First-principles data

Formula; Symmetry; Case; Theory; Net moment [μB/atom]
Mn3Pt; P-4m2; +0.8% uniaxial strain along [100]; DFT (r2SCAN); 0.00